amorphous In-Ga oxide (In:Ga = 1:5), O atom (neighbours Ga at 1.86 Å (which has 4 O), Ga at 1.91 Å (5 O), In at 2.14 Å (6 O); 3.73 Å from the defect) at an O vacancy (charge +2; the missing O was bonded to 1 In and 2 Ga; nearest metals Ga at 2.5 Å, In at 2.7 Å, In at 3.4 Å, Ga at 3.6 Å and Ga at 3.7 Å) by r2SCAN with half a core hole (remark: such values missed their lab check; a learned potential made the glass; includes a lasting rearrangement of the glass) => defect-induced shift of the same atom's O K-edge onset -0.77 eV, O K-edge XANES centroid shift (same atom, with defect minus without) -0.01 eV
bare tetragonal SrTiO3(001), SrO-ended, ordered monolayer of the carboxylic acid C13H26O2 (R-COOH → RCOO* + H*, R = dodecyl, H* on a surface anion) by r2SCAN+rVV10 on rev-vdW-DF2 geometries (remark: this kind of calculation missed its lab check; at one density or more, includes a rearrangement of the surface) => optimal packing density in terms of energy per molecule, comparing 3.3 and 4.95 3.30 molecules/nm²
amorphous In-Zn oxide (In:Zn = 1:2), O atom (of a hydroxyl; neighbours Zn at 2.07 Å (which has 4 O), In at 2.17 Å (5 O), Zn at 2.21 Å (4 O); H at 0.974 Å; 0.97 Å from the defect) at an O vacancy holding two H (charge +2; as one H on metal and a hydroxyl; the missing O was bonded to 2 In and 2 Zn; nearest metals In at 2.1 Å, Zn at 2.1 Å, Zn at 2.4 Å, In at 2.8 Å and Zn at 3.0 Å) by HSE06 ΔSCF on r2SCAN geometries (remark: a learned potential made the glass; without the cell's charged background, about 0.2 eV higher per unit of positive charge) => O 1s XPS binding energy shift vs. the mean over O atoms in the defect-free film 1.86 eV
cubic yttrium oxide (Ia-3), Y-site Ca, charge 0, spin 1/2, on the Y site with 6 O at a mean 2.28 Å, about C1 symmetry, nucleus: O with 3 Y at 2.30 to 2.53 Å and 1 Ca at 2.52 Å, with the most spin by DD-PBE0 on HSE06 geometries (remark: a lower, rearranged state exists) => ¹⁷O A<sub>iso</sub> -36.8 MHz, ¹⁷O dipolar hyperfine coupling T (A∥ = a<sub>iso</sub> + 2T) -118 MHz, e²qQ/h for ¹⁷O -15.3 MHz, ∫(ρ↑ − ρ↓) dV over the atom's Voronoi cell 0.815 electrons
fluorinated w-ZnO(10-10), 11.9 F nm⁻², Cl atom (in Cl3Zr; bonded to Zr, and to 2 Zn of the surface) of reacted ZrCl4 (split into Cl3F2Zr (with F2 from the slab, on O and Zn) and Cl (on Zn)), coverage 0.75 per nm² by HSE06 ΔSCF on r2SCAN+rVV10 geometries (remark: its lab check passed, but had no case like this; the surface is metastable, as it has a lower form; other products may be lower) => Cl 2p3/2 core ionization energy (relative to the vacuum level of the surface with no adsorbate, calibrated using one experimental peak) 206.01 eV
silicon grain-boundary diffusion along the CSL Σ5 (310)[001] symmetric tilt boundary in face-centred cubic iridium by DFT-r2SCAN (remark: this method missed its lab check) => energy of substitutional Si relative to the lowest-energy Si configuration there 0.03 eV, relative stability of the Si_Ir–V_Ir pair (energy above the most stable Si state there) 1.16 eV, energy of interstitial or interstitialcy Si above the most favourable Si configuration there 0.00 eV
selenium-doped 2H-MoTe<sub>2</sub> (P63/mmc) at a doping concentration of 1.6×10²¹ cm⁻³ (6.25% of Te sites), bulk layered crystal, periodic array of neutral dopants, at the undoped r2SCAN+rVV10 lattice, no spin-orbit coupling by r2SCAN on r2SCAN+rVV10 geometries (remark: not checked against measurements) => VBM shift upon doping, with host-core alignment 0.022 eV, band-unfolding weight of the VBM state 98 %, Se character of the VBM 2.4 %, conduction-band shift ΔE<sub>c</sub> relative to the undoped crystal, aligned at the host cores 0.007 eV, unfolded spectral weight of the conduction band minimum 84 %, CBM weight on Se 1.0 %
α-Al2O3 (R-3c), F on O's site next to Zr on Al's site, charge +1, spin 1/2, about C1 symmetry, nucleus: Zr with 5 O at 1.99 to 2.16 Å and 1 F at 2.12 Å, part of the defect and with the most spin by DD-PBE0 on HSE06 geometries (remark: hardly checked against measurements for such a metal; much of the isotropic part may be the PAW potential's error; the isotropic part is numerically unsure by about 3 MHz; the orbital term is left out, and may be large; the isotropic part lacks core polarization) => ⁹¹Zr isotropic hyperfine coupling constant 161 MHz